{"compound": "Bi1 K4 Na2 P1", "space_group": "#187", "method": "r2SCAN+rVV10", "electron mass (in the ab plane) [m_e]": 0.13, "electron mass (along c) [m_e]": 0.17}
{"compound": "Br4 Fe1 Mg1", "space_group": "#12", "method": "r2SCAN+U+rVV10", "electron mass (along b) [m_e]": 0.79, "electron mass (along a) [m_e]": 7.1}
{"compound": "BaHgSe2", "space_group": "Pmc21", "method": "r2SCAN+rVV10", "electron mass (along a) [m_e]": 0.20, "electron mass (along b) [m_e]": 0.51, "electron mass (along c) [m_e]": 0.73}
{"compound": "C₁₄H₁₃N₃", "space_group": "#2", "method": "r2SCAN+rVV10", "electron mass (at 25° from b) [m_e]": 3.8, "electron mass (at 16° from [01−1]) [m_e]": 11, "electron mass (at 6° from the normal to the bc plane) [m_e]": 13}
{"compound": "B1 Bi1 O12 S3", "space_group": "#15", "method": "r2SCAN", "electron mass (at 3° from c) [m_e]": 2.2, "electron mass (at 3° from the normal to the bc plane) [m_e]": 9.1, "electron mass (along b) [m_e]": 40}
{"compound": "Ba1 F5 Ga1", "space_group": "#15", "method": "r2SCAN", "electron mass (at 6° from c) [m_e]": 0.54, "electron mass (at 6° from the normal to the bc plane) [m_e]": 0.60, "electron mass (along b) [m_e]": 0.63}
{"compound": "Cs2 F8 Mg3", "space_group": "#12", "method": "r2SCAN", "electron mass (along b) [m_e]": 0.47, "electron mass (at 2° from c) [m_e]": 0.50, "electron mass (at 2° from the normal to the bc plane) [m_e]": 0.81}
{"compound": "stillwellite-type PrGeBO₅", "space_group": "#144", "method": "r2SCAN", "electron mass (in the ab plane) [m_e]": 0.52, "electron mass (along c) [m_e]": 0.58}
{"compound": "Br4 I1 Tl1", "space_group": "#15", "method": "r2SCAN+rVV10", "electron mass (along b) [m_e]": 1.1, "electron mass (at 16° from c) [m_e]": 1.1, "electron mass (at 16° from the normal to the bc plane) [m_e]": 1.4}
{"compound": "Br3 Cl4 Cs1 W3", "space_group": "#163", "method": "r2SCAN+U+rVV10", "electron mass (in the ab plane) [m_e]": 4.1, "electron mass (along c) [m_e]": 18}
{"compound": "Cu2 Ge1 S2 Te2 Zn1", "space_group": "#5", "method": "r2SCAN", "electron mass (at 11° from a) [m_e]": 0.17, "electron mass (along b) [m_e]": 0.18, "electron mass (at 11° from the normal to the ab plane) [m_e]": 0.24}
{"compound": "BiSe2", "space_group": "P1", "method": "r2SCAN+rVV10", "electron mass (at 3° from a) [m_e]": 0.18, "electron mass (at 17° from the normal to the ac plane) [m_e]": 0.32, "electron mass (at 16° from c) [m_e]": 0.73}
{"compound": "Ac2 O8 Os1 Tl1", "space_group": "#2", "method": "r2SCAN", "electron mass (at 3° from a) [m_e]": 1.2, "electron mass (at 5° from the normal to the ac plane) [m_e]": 3.4, "electron mass (at 4° from the normal to the ab plane) [m_e]": 17}
{"compound": "Na1 O2 Tl1", "space_group": "#166", "method": "r2SCAN", "electron mass (in the ab plane) [m_e]": 0.26, "electron mass (along c) [m_e]": 0.29}
{"compound": "Cl4 Rb1 Re1", "space_group": "#63", "method": "r2SCAN+rVV10", "electron mass (along c) [m_e]": 5.4, "electron mass (along a) [m_e]": 7.6}
{"compound": "C₄H₁₀N₄S₂", "space_group": "#14", "method": "r2SCAN+rVV10", "electron mass (along b) [m_e]": 1.9, "electron mass (at 22° from [10−1]) [m_e]": 2.4, "electron mass (at 22° from [101]) [m_e]": 4.2}